Within r2SCAN+U, Y3CrO6 (R-3) is found to have a volumetric mass density of 5.12 g cm⁻³ and an E$_{hull}$ (compound itself excluded from the hull) of 30 meV per atom. lead diselenide (I4/mcm, no. 140) was studied in r²SCAN, where its volumetric mass density equals 7.41 g cm⁻³, its E$_{hull}$ (compound itself excluded from the hull) equals 43 meV per atom and its energy of cohesion equals 3.03 eV/atom. TiTaN$_{3}$ (titanium tantalum nitride) (Pnma, no. 62) was studied in r²SCAN, where its volumetric mass density equals 9.50 g cm⁻³, its energy of cohesion equals 6.74 eV/atom and its electronic density of states at the Fermi level N(E$_{F}$) equals 0.053 per eV per atom. Within r2SCAN+U, MnReCl$_{6}$ (manganese rhenium chloride) (R$\bar{3}$, no. 148) is found to have a volumetric mass density of 4.15 g cm⁻³. Within GGA-PBE, PbMnTeO$_{6}$ (P312, no. 149) is found to have a volumetric mass density of 6.38 g cm⁻³, an E$_{hull}$ (compound itself excluded from the hull) of -85 meV per atom and an energy of cohesion of 4.43 eV/atom. Experiment gives PbMnTeO6 (kuranakhite, orthorhombic) a density of 6.72 g/cm³. Within r2SCAN+rVV10, Cu$_{2}$GaAlTe$_{4}$ (copper gallium aluminum telluride) (I$\bar{4}$, no. 82) is found to have a volumetric mass density of 5.65 g cm⁻³, an E$_{hull}$ (compound itself excluded from the hull) of 1 meV per atom and an energy of cohesion of 3.49 eV/atom. Within GGA-PBE, MgAgAs-type LuNiSb is found to have a volumetric mass density of 9.56 g cm⁻³, an E$_{hull}$ (compound itself excluded from the hull) of -168 meV per atom and an energy of cohesion of 4.73 eV/atom. Within r²SCAN, D019 Ni$_{3}$In is found to have a volumetric mass density of 9.54 g cm⁻³. Within r²SCAN, Mg$_{2}$PtSi (magnesium platinum silicide) (P6$_{3}$/mmc, no. 194) is found to have a volumetric mass density of 6.72 g cm⁻³, an energy of cohesion of 4.11 eV/atom and an electronic density of states at the Fermi level N(E$_{F}$) of 0.214 per eV per atom. Be$_{2}$Ga$_{2}$O$_{5}$ (beryllium gallium oxide) (C222$_{1}$, no. 20) was studied in r²SCAN, where its volumetric mass density equals 5.05 g cm⁻³ and its energy of cohesion equals 5.39 eV/atom. YCuSb$_{2}$ (yttrium copper antimonide) (P4/nmm, no. 129) was studied in r²SCAN, where its volumetric mass density equals 7.19 g cm⁻³, its E$_{hull}$ (compound itself excluded from the hull) equals 0 meV per atom, its energy of cohesion equals 3.98 eV/atom and its electronic density of states at the Fermi level N(E$_{F}$) equals 0.30 per eV per atom. the Fe-Co-Ga compound Fe$_{6}$CoGa (P4/mmm, no. 123) was studied in r²SCAN, where its volumetric mass density equals 8.07 g cm⁻³, its E$_{hull}$ (compound itself excluded from the hull) equals 33 meV per atom, its energy of cohesion equals 4.54 eV/atom and its electronic density of states at the Fermi level N(E$_{F}$) equals 0.37 per eV per atom.